First-principles data

r2SCAN ΔSCF on r2SCAN+rVV10 geometries run on Si(111) surface with each topmost Si atom capped by one CH3, C atom (in CO2; bonded to 2 O, and to C of the surface) of reacted CO2 (turned into C2H3O2 (with CH3 from the slab, on Si)), 0.87 nm⁻² coverage (remark: other products may be lower; less sure, as electrons probably drifted into a level that the hole pulls down) finished: C 1s core-electron binding energy (CEBE) from the adsorbate-free substrate's vacuum level on a scale anchored to one measured line = 292.08 eV
PBEsol ΔSCF on r2SCAN+rVV10 geometries run on bare (0001) surface of α-Al2O3, C atom (bonded to 3 H and Si; one of 3 alike) of intact adsorbed SiMe3Cl, 0.73 nm⁻² coverage (remark: its lab check passed, but had no case like this; at best metastable, as a reacted form is lower) finished: C 1s core-electron binding energy (CEBE) from the adsorbate-free substrate's vacuum level on a scale anchored to one measured line = 289.77 eV
RPBE ΔSCF on r2SCAN+rVV10 geometries run on gaseous N,N'-diisopropylformamidine (HiPr-fmd), C atom (bonded to H and 2 N), isolated molecule finished: C 1s binding energy (referenced to the vacuum level, calibrated to one measured line) = 291.66 eV, E_B(C 1s) − E_B(C 1s of C bonded to 4 H in gas-phase CH4) = 0.82 eV
PBEsol ΔSCF on r2SCAN+rVV10 geometries run on bare RuAl(110), C atom (bonded to 2 H and C, and to 2 Ru of the surface) of intact adsorbed C2H4, coverage 1.00 per nm² (remark: its lab check passed, but had no case like this) finished: C 1s XPS peak position on a Fermi-referenced binding-energy scale calibrated with one measured line = 284.58 eV
r2SCAN ΔSCF on r2SCAN+rVV10 geometries run on gaseous N,N'-di-tert-butylacetamidine (HtBu-amd), C atom (bonded to N and 3 C; C-N 1.46 Å, C-C 1.53 to 1.54 Å), isolated molecule finished: C 1s binding energy (referenced to the vacuum level, calibrated to one measured line) = 290.92 eV, E_B(C 1s) − E_B(C 1s of C bonded to 4 H in gas-phase CH4) = 0.08 eV, initial-state contribution to the C 1s core-level shift relative to C bonded to 4 H in gas-phase CH4 = 1.39 eV, electronic relaxation part of the carbon 1s XPS shift, referenced to C attached to 4 H in CH4 vapour = -1.31 eV
HSE06 ΔSCF on r2SCAN+rVV10 geometries run on pristine AlN (10-10) facet, C atom (bonded to 3 H and Al; one of 2 alike) of intact adsorbed AlMe3, 1.08 nm⁻² coverage (remark: its lab check passed, but had no case like this; at best metastable, as a reacted form is lower) finished: C 1s core-electron binding energy (CEBE) from the adsorbate-free substrate's vacuum level on a scale anchored to one measured line = 287.93 eV
RPBE ΔSCF on r2SCAN+rVV10 geometries run on clean Cu(111), C atom (in C6H15InN; bonded to 2 H and 2 C) of reacted (3-dimethylaminopropyl)dimethylindium (split into C6H15InN (on Cu) and CH3 (on Cu)), 1.14 nm⁻² coverage (remark: its lab check passed, but had no case like this; other products may be lower) finished: C 1s XPS peak position on a Fermi-referenced binding-energy scale calibrated with one measured line = 284.66 eV
PBEsol ΔSCF on r2SCAN+rVV10 geometries run on gaseous cyclopentadiene (CpH), C atom (bonded to H and 2 C; C-C 1.35 to 1.46 Å; one of 2 alike), isolated molecular species finished: C 1s binding energy (referenced to the vacuum level, calibrated to one measured line) = 290.41 eV, E_B(C 1s) − E_B(C 1s of C bonded to 4 H in gas-phase CH4) = -0.43 eV
r2SCAN ΔSCF on r2SCAN+rVV10 geometries run on bixbyite In2O3 exposing an adsorbate-free (111) plane, C atom (in C2H3O2; bonded to 3 H and C) of reacted acetic acid (split into C2H3O2 (on In) and H (on O)), 0.56 nm⁻² coverage (remark: other products may be lower) finished: C 1s core-electron binding energy (CEBE) from the adsorbate-free substrate's vacuum level on a scale anchored to one measured line = 290.74 eV
r2SCAN ΔSCF on r2SCAN+rVV10 geometries run on amorphous SiO2 with 4.1 OH groups/nm², C atom (in a molecule with no bond to the surface; bonded to 2 H, C and S) of intact adsorbed HexSH, 0.69 nm⁻² coverage (remark: its lab check passed, but had no case like this; one small patch, and a learned potential made the glass; the surface is metastable, as it has a lower form) finished: C 1s core-electron binding energy (CEBE) from the adsorbate-free substrate's vacuum level on a scale anchored to one measured line = 291.08 eV
RPBE ΔSCF on r2SCAN+rVV10 geometries run on clean Ru(0001), C atom (bonded to 3 H and Si; one of 2 alike) of intact adsorbed SiMe2(NMe2)2, 0.99 nm⁻² coverage (remark: its lab check passed, but had no case like this; the hole is probably overscreened in this small cell) finished: C 1s XPS peak position on a Fermi-referenced binding-energy scale calibrated with one measured line = 284.48 eV
RPBE ΔSCF on r2SCAN+rVV10 geometries run on clean Mo(110), C atom (in C5MoO5; bonded to O and Mo, and to 3 Mo of the surface; one of 3 alike) of the adsorbed product of the step Mo(CO)6 → Mo(CO)5* + CO*, 0.89 nm⁻² coverage (remark: its lab check passed, but had no case like this; the product may have lower forms) finished: C 1s XPS peak position on a Fermi-referenced binding-energy scale calibrated with one measured line = 284.61 eV